Calculated properties

Compound  Space group  System  Method  Result  experiment
hexagonal Ti$_{12}$Cd$_{2}$TlSn  No. 187  -  r2SCAN meta-GGA  density of states within about 0.4 eV of the Fermi level 1.136 states/eV per atom  -
rock-salt RbF  -  -  r2SCAN meta-GGA  shear modulus (Hill average) 14.35 GPa; Young's modulus (Hill average) 37.30 GPa; elastic constant C11 66.47 GPa; elastic constant C12 13.20 GPa; elastic constant C44 9.24 GPa  shear modulus 13 GPa (rocksalt), Young's modulus 33.35 GPa (NaCl structure, polycrystal, 298 K, Voigt-Reuss-Hill average of single-crystal constants, from single-crystal elastic constants), C11 55.09 GPa (NaCl type, single crystal, 300 K), C12 13.95 GPa (300 K), C44 9.25 GPa (300 K)
trigonal Mo$_{2}$SeTe$_{3}$  No. 156  (0001)-plane biaxial strain: -1.2%  GW (G0W0 from PBEsol)  theoretical band gap 0.98 eV  -
hexagonal Li$_{6}$CoBi$_{2}$  No. 189  -  PET-OMat-S (machine-learned potential)  energy of formation -0.10 eV/atom  -
trigonal GaAl$_{2}$  No. 164  [0001] axis strained uniaxially by +3%  GGA-PBEsol  volume 17.0 Å³/atom  -
trigonal Al$_{2}$B$_{2}$N$_{3}$Sb  No. 156  -  PBE+D3(BJ)  density of states within about 0.4 eV of the Fermi level 0.107 states/eV per atom  -
orthorhombic Ag$_{12}$Sn$_{3}$Sb  No. 25  [100] axis strained uniaxially by +1%  GGA-PBEsol  density of states within about 0.4 eV of the Fermi level 0.255 states/eV per atom; energy relative to the unstrained cell 0.506 meV/atom; uniaxial stress, positive in tension 0.829 GPa  -
trigonal Cs3Sb2Br9  P-3m1  -  MACE-MPA-0+D3(BJ) (machine-learned potential)  lowest optical phonon at the zone centre (negative if imaginary) 18.66 cm⁻¹  -
fluorite-type LuH$_{2}$  -  +1.5% (110) biaxial strain, out-of-plane dimension fixed  r2SCAN meta-GGA  lowest optical phonon at the zone centre (negative if imaginary) 919.8 cm⁻¹  -
TaN  I41md  -1.5% biaxial strain in the (110) plane  optB88-vdW  theoretical band gap 0.66 eV  unstrained TaN (ε, hexagonal, P-62m): band gap 0 eV (a metal, no gap)
monoclinic GeSiO$_{4}$  No. 4  at 3 gigapascals  GGA-PBEsol  longest distance from Si to its first shell of neighbours 1.632 Å; change in volume -13.09 %  -
Cs2TlPb3I9  P-3m1  -  GGA-PBE  hole mass (harmonic mean over directions) 0.168 m_e  -